{"compound": "calcium at the coincidence-lattice interface between the (001) faces of Mo and TiN", "system": "one solute per 0.79 nm² of interface, lattice-matched at 8:9 surface cells with a 45° twist, mismatch strain of -0.7% and -0.7% taken up by TiN", "method": "DFT-r2SCAN", "remark": "not checked against measurements; an idealized interface, with no sites tried inside the TiN", "E_seg^FS, solute from a bulk substitutional site in Mo to the TiN fracture surface (negative = binding) [eV]": -2.02}
{"compound": "Ag segregant at the O-terminated Mo(110)/SiO₂(0001) coincidence interface (SiO₂ as α-quartz)", "system": "one solute per 1.19 nm² of interface, lattice-matched at 17:6 surface cells with a 4.7° twist, mismatch strain of -0.9% and -4.3% taken up by SiO₂", "method": "DFT-r2SCAN", "remark": "not checked against measurements; an idealized interface, with no sites tried inside the SiO2; the partner has distorted; the conductor would break within itself first; the fracture surfaces are metastable; the bare oxygen-rich face may have a lower form", "surface segregation energy, substitutional solute in bulk Mo to the Mo fracture surface, negative if bound [eV]": -3.21}
{"compound": "Re segregant at the coincidence interface between Mo(110) and β-Si₃N₄(0001)", "system": "one solute per 1.05 nm² of interface, lattice-matched at 15:2 surface cells with a 19.5° twist, mismatch strain of 3.6% and 1.5% taken up by Si₃N₄", "method": "DFT-r2SCAN", "remark": "not checked against measurements; an idealized interface, with no sites tried inside the Si3N4; the fracture surfaces are metastable; the parted face has a broken bond, near which the guest sits; includes a transfer of charge that parted faces wouldn't have", "E_seg^FS, solute from a bulk substitutional site in Mo to the Si₃N₄ fracture surface (negative = binding) [eV]": 0.49}
{"compound": "Bi at the bcc Mo Σ9 (221)[11̄0] symmetric tilt GB", "system": "one solute per 0.89 nm² of boundary area", "method": "DFT-r2SCAN", "remark": "not checked against measurements", "solute segregation energy at the fracture surface, lowest-energy site of both surfaces, relative to a substitutional site in bulk Mo (negative means attraction to the surface) [eV]": -4.88}